DFT results

Within PBEsol on HSE06 geometries, a substitutional iron impurity at the gallium site next to a substitutional indium impurity at the gallium site (Fe_Ga–In_Ga) in monoclinic gallium sesquioxide (charge +1, spin 2, on the Ga site with 6 O at a mean 2.00 Å and the Ga site with 6 O at a mean 2.00 Å, about C1 symmetry, nucleus: Ga with 6 O at 1.91 to 2.13 Å, 3.03 Å from the atom with the most spin) (remark: the ground state is unsure) is found to have a quadrupole coupling eQVzz/h of ⁶⁹Ga of 12.5 MHz and a net spin on the atom (in its Voronoi cell) of 0.006 electrons. A C atom (bonded to O and Co, and to Rh of the surface; one of 3 alike) of intact adsorbed Co(CO)3(NO) on bare Rh(111) (coverage 1.01 per nm²) was studied in r2SCAN ΔSCF on r2SCAN+rVV10 geometries (remark: not checked against measurements; at best metastable, as a reacted form is lower), where its core-level C 1s binding-energy shift (relative to C bonded to O and Co in gaseous Co(CO)3(NO), after adding the adsorbate-free surface's work function) equals -2.94 eV, its initial-state part of the C 1s shift (relative to C bonded to O and Co in gaseous Co(CO)3(NO), after adding the adsorbate-free surface's work function) equals 0.12 eV and its final-state (screening) part of the C 1s shift (relative to C bonded to O and Co in gaseous Co(CO)3(NO), after adding the adsorbate-free surface's work function) equals -3.06 eV. Al on N's site in wurtzite AlN in P63mc (net spin 2 μB at charge +2 and 3 μB at charge +1) was studied in DD-r2SCAN (remark: such values missed their lab check), where its emission width at 0 K (electron capture at charge +2) equals 0.49 eV and its emission width at 0 K (hole capture at charge +1) equals 0.41 eV. Within rev-vdW-DF2, an ordered monolayer of the phosphonic acid C6H2F5O3P (R-PO(OH)2 → RPO3H* + H*, R = pentafluorophenyl, H* on a surface anion) on uncovered (110) surface of SnO2 with the rutile structure (2.33 molecules/nm², 1 per cell) (remark: this kind of calculation missed its lab check; sensitive to the slab's thickness; such tilts were far too large; protons moved, so the layer isn't quite the equation's product) is found to have a tilt of the tails from the surface normal of 40 degrees. Within TASK on r2SCAN+rVV10 geometries, a short-circuited Ru(0001)/Hf0.5Zr0.5O2(111)/Ru(0001) capacitor with a polar Pca2_1 film (6 cation planes thick, ordered alloy, hcp Ru strained to fit the film, abrupt single-domain model, polarization counted from cubic fluorite, with W in place of the metal of the electrode's first plane at its top interface, at the bottom electrode) (remark: the same calculation in r2SCAN+rVV10 missed its lab check; includes any change in the interface's bonding) is found to have a change in the electron barrier on polarization switching (pointing away from the electrode minus toward it) of -0.31 eV. A substitutional gallium impurity at the magnesium site next to a substitutional scandium impurity at the magnesium site (Ga_Mg–Sc_Mg) in magnesium monoxide (spin-1/2 center with charge -1 and roughly C_2v symmetry) was studied in hybrid DFT (HSE06), where its net spin on all the Ga atoms equals 0.04 electrons, its net spin on all the Mg atoms equals 0.10 electrons, its net spin on all the O atoms equals 0.19 electrons and its net spin on all the Sc atoms equals 0.67 electrons. A substitutional magnesium impurity at the silicon site next to lithium at an interstitial site (Mg_Si–Li_i) in low quartz (silicon(IV) oxide) (energetically preferred configuration in each charge state) was studied in hybrid DFT (HSE06) (remark: the supercell may bias an open shell's anisotropy; not checked against measurements), where its slope of the formation energy with tensile biaxial strain in the (001) plane (charge 0) equals -118 meV/%, its slope of the formation energy with tensile strain under uniaxial stress along [100] (charge 0, minimum over orientations) equals -83 meV/% and its slope of the formation energy with tensile strain under uniaxial stress along [100] (charge 0, maximum over orientations) equals -9 meV/%. A substitutional aluminum impurity at the hafnium site next to a substitutional tantalum impurity at the hafnium site (Al_Hf–Ta_Hf) in hafnium zirconate in Pc (polar orthorhombic phase, Hf and Zr in alternate (001) planes, charge +1, spin 1/2, about C1 symmetry, nucleus: O with 1 Al at 1.95 Å, 1 Zr at 2.37 Å and 1 Hf at 2.47 Å, with the most spin) was studied in r2SCAN on HSE06 geometries, where its quadrupole coupling eQVzz/h of ¹⁷O equals -11.4 MHz and its net spin on the atom (in its Voronoi cell) equals 0.719 electrons. A substitutional lanthanum impurity at the hafnium site next to a substitutional tantalum impurity at the hafnium site (La_Hf–Ta_Hf) in hafnium(IV) oxide in Pca21 (charge -3, spin 1/2, about C1 symmetry, nucleus: Ta with 6 O at 2.00 to 2.39 Å and 1 Hf at 2.93 Å, part of the defect and with the most spin) was studied in PBEsol on HSE06 geometries (remark: the electron may be partly the host's own), where its net spin on the atom (in its Voronoi cell) equals 0.472 electrons. Within DFT (r2SCAN), an O atom (bonded to 3 In; 2.99 Å from the defect) at an O vacancy holding one H (charge -1; as H on metal; the missing O was bonded to 3 Ga; nearest metals Ga at 1.6 Å, Ga at 2.1 Å, Ga at 2.9 Å, In at 3.1 Å and In at 3.4 Å) in non-crystalline In-Ga oxide of metal composition In:Ga = 1:2 (remark: not checked against measurements; a learned potential made the glass; metals trap two of the electrons, and in HSE06 such forms are almost never as stable as charge +1; includes a lasting rearrangement of the glass; without the cell's charged background, about 0.2 eV higher per unit of positive charge; with the core hole its sign may differ) is found to have an initial-state O 1s binding-energy shift (relative to its element's mean in the defect-free film) of -0.43 eV and an initial-state O 1s binding-energy shift (relative to the same atom without the defect) of -0.13 eV. Within HSE06-D3(BJ)//r2SCAN+rVV10, the reaction GeH3Cl(g) → GeH3* + Cl* (dissociative adsorption) at neighbouring atoms of two dimers in one row (bare Si and bare Si) on Si(001)-(2×1) with all other surface sites capped by H (surface cell area 2.36 nm²) (remark: r2SCAN+rVV10 missed its lab check on barriers) is found to have an activation barrier (from the adsorbed state) of 0.13 eV, a transition-state energy (relative to the separated reactants) of -0.49 eV, a reverse barrier of 2.61 eV and an overall barrier (largest rise from any state to a later one) of 0.13 eV. the entrance complex for the SnCl + CH3Cl abstraction channel of the gas-phase SnCl2 + CH3 reaction (doublet spin state) was studied in r2SCAN-D4//ωB97X-D3(BJ) (remark: not checked against measurements), where its enthalpy at 298 K relative to the separated reactants equals -88.5 kJ/mol. Within r2SCAN ΔSCF, a Ga atom (neighbours O at 1.82, 1.82, 1.84 and 1.89 Å; nearest metal Ga at 3.03 Å) in amorphous Ga-Zn oxide (Ga:Zn = 1:1) (defect-free, quenched sample 5) (remark: not checked against measurements; a learned potential made the glass) is found to have a core-level Ga 2p binding-energy shift (relative to its element's mean in the defect-free film) of 0.06 eV. Within DFT (r2SCAN), C interstitial near the interface of SiO2 on the (0001) and (000-1) faces of 4H-SiC, model 3 (5.4 Å deep on the 4H-SiC side of interface 2, C-face 4H-SiC(000-1)/SiO2, 1 C + 2 Si bonds at q = +2, 4 Si bonds at q = -2) (remark: one site in one model; the same calculation in HSE06 missed its lab check) is found to have a transition level above valence band of 4H-SiC (+2/+1) of 0.45 eV, a transition level above valence band of 4H-SiC (+1/0) of 1.14 eV and a transition level above valence band of 4H-SiC (0/-1) of 2.37 eV. An ordered monolayer of the thiol C6H6S (R-SH → RS* + ½ H2, R = phenyl) on bare WC(0001), ending in W was studied in BEEF-vdW on rev-vdW-DF2 geometries (remark: not checked against measurements; a small difference, which magnifies errors; at one density or more, a ring has leant over, and binds through its carbons), where its reaction energy per added molecule (on going from 3.42 to 3.90 per nm², negative if favourable) equals -4.5 eV and its reaction energy per added molecule (on going from 3.90 to 4.55 per nm², negative if favourable) equals -2.6 eV. Within DFT (r2SCAN), an added nitrogen atom in amorphous Ta50Si20N30 (single cell, lowest-energy site, Ta neighbors at 1.95, 2.08, 2.16 and 2.17 Å) (remark: a learned potential made the glass) is found to have a Bader charge of N of -1.57 e, a rough partial volume of N of 2.1 Å³ and a largest displacement of a host atom (one of Ta) of 1.21 Å. Au on Zr's site in monoclinic ZrO2 in P21/c (charge -3, atom: O with 2 Zr at 2.00 to 2.22 Å, 1 Au at 2.01 Å and 1 O at 2.45 Å, 2.0 Å from the defect) was studied in DFT (r2SCAN), where its Bader charge of O (ground state) equals -1.14 e and its change in the Bader charge of O (from the perfect crystal) equals 0.16 e. Within RPBE ΔSCF on r2SCAN+rVV10 geometries, a C atom (in C4H12N2Ti; bonded to 3 H and N; C-N 1.44 Å; one of 3 alike) of the adsorbed product of the step Ti(NMe2)3* → Ti(NMe2)2* + NMe2* (earlier: Ti(NMe2)4 dissociates at its bond to NMe2) on adsorbate-free Cu(111) (1.14 nm⁻² coverage) (remark: not checked against measurements; the product may have lower forms) is found to have a core-level C 1s binding-energy shift (relative to C bonded to 3 H and N in gaseous Ti(NMe2)4, a mean over 8 such atoms, after adding the adsorbate-free surface's work function) of -0.39 eV. Within r2SCAN-D4//ωB97X-D3(BJ), the gas-phase reaction Ru(cyclo[CHCHCHCHN])(EtCp) + SiF(OSiH3)3 → Ru(cyclo[CHCHCHCHN])F + Si(OSiH3)3(cyclo[C(CH2CH3)CHCHCHCH]) (second reactant: a molecular model of a fluoride; surface modeled: silica) (remark: not checked against measurements; the saddle lies below the separated products) is found to have an activation enthalpy at 298 K (from separated reactants, singlet path) of 260.7 kJ/mol. HCO adsorbed on Mo(110) precovered with 1.7 C6H6 per nm² (1.75 nm² cell) was studied in rev-vdW-DF2, where its shortest bond from adsorbate C to surface Mo equals 2.11 Å, its shortest bond from adsorbate O to surface Mo equals 2.09 Å, its C-H bond length within the adsorbate equals 1.11 Å and its C-O bond length within the adsorbate equals 1.43 Å. Within hybrid DFT (HSE06), a substitutional silver impurity at the cadmium site (Ag_Cd) in cadmium(II) telluride (remark: spin-orbit coupling matters here, and is left out; may be too deep; less sure for a partly filled d or f shell) is found to have a transition level above valence band (0/-1) of 0.22 eV and a transition level below conduction band (0/-1) of 1.35 eV. Measurements on CdTe (F-43m) find a defect level above the valence band of 108 meV (for Ag, substitutional acceptor, photoluminescence) and a defect level above the valence band of 107.5 meV (for Ag, acceptor, substitutional on Cd site, photoluminescence). Within DFT (r2SCAN), an O atom (bonded to 1 In and 2 Ga; 2.95 Å from the defect) at an O vacancy holding two H (charge +2; as one H on metal and a hydroxyl; the missing O was bonded to 1 In and 2 Ga; nearest metals Ga at 1.8 Å, Ga at 2.0 Å, In at 2.6 Å, In at 3.3 Å and In at 3.3 Å) in non-crystalline In-Ga oxide of metal composition In:Ga = 2:1 (remark: such values missed their lab check; a learned potential made the glass; includes a lasting rearrangement of the glass) is found to have a quadrupole coupling C_Q of ¹⁷O of 5.05 MHz and a field-gradient asymmetry η of 0.57. Within HSE06 on r2SCAN geometries, a Ga atom (bonded to 4 O; 3.69 Å from the defect) at interstitial H (charge -1; as a hydroxyl; nearest metals In at 2.6 Å, Zn at 2.6 Å, In at 2.7 Å, Ga at 2.8 Å and Ga at 3.0 Å) in amorphous mixed oxide of indium, gallium and zinc in the atomic proportions 3:2:1 (remark: such values missed their lab check; a learned potential made the glass; it may ionize in a larger cell; metals trap two of the electrons, and in HSE06 such forms are almost never as stable as charge +1) is found to have a quadrupole coupling C_Q of ⁷¹Ga of 16.4 MHz. Within RPBE//r2SCAN+rVV10, the reaction O(g) → O(surface) on O adsorbed on clean Ir(100), coverage 6.8 nm⁻² (surface unit cell of 1.18 nm²) (remark: r2SCAN+rVV10 missed its lab check) is found to have a mean reaction energy (from zero up to this coverage) of -4.56 eV.